| Compound | Symmetry | Method | Excess enthalpy over a mechanical mixture of P4mm TaNbSi2P2 and P4mm WNbSi2P2 [meV/atom] |
|---|---|---|---|
| TaWNb2Si4P4 | I4mm | RPA@r2SCAN | -5.909 |